{"compound": "In3S4", "space_group": "I41/amd", "system": "gold at the indium position (4-fold site), substitution level 1/12", "method": "r²SCAN", "density of states within about 0.4 eV of the Fermi energy [states/eV per atom]": 0.218}
{"compound": "AgCu2PS4", "space_group": "Pmn21", "system": "lithium at the phosphorus position, substitution level 1/4", "method": "r2SCAN+rVV10", "computed largest energy gap near the Fermi level [eV]": 1.403, "computed E_LUMO − E_HOMO [eV]": 0.000}
{"compound": "KOsF6", "space_group": "R-3", "system": "neutral fluorine vacancy defect, 24 atoms per supercell", "method": "MS2", "computed E_LUMO − E_HOMO [eV]": 0.311}
{"compound": "Au6Sn3Bi(100)", "space_group": "Cmc21", "system": "9.3 Å thick layer", "method": "HLE17", "work function Φ [eV]": 4.78}
{"compound": "β-Na2ThF6", "system": "neutral fluorine vacancy defect (12-fold site), 27 atoms per supercell", "method": "HSE06", "computed largest energy gap near the Fermi level [eV]": 6.307, "computed E_LUMO − E_HOMO [eV]": 1.843, "net spin magnetization integrated over the cell [μB]": 1, "maximum site-projected spin moment [μB]": 0.094}
{"compound": "γ-Nb4N3", "space_group": "I4/mmm", "method": "r2SCAN+rVV10", "density of states within about 0.4 eV of the Fermi energy [states/eV per atom]": 0.373}
{"compound": "Fe3As", "space_group": "P63/mmc", "method": "HSE06", "density of states within about 0.2 eV of the Fermi energy [states/eV per atom]": 0.235, "spin polarisation of the electronic states near the Fermi level [%]": -16.60, "maximum site-projected spin moment [μB]": 2.881}
{"compound": "ZrNb5Ir2", "space_group": "P-4m2", "method": "r²SCAN", "density of states within about 0.4 eV of the Fermi energy [states/eV per atom]": 0.623}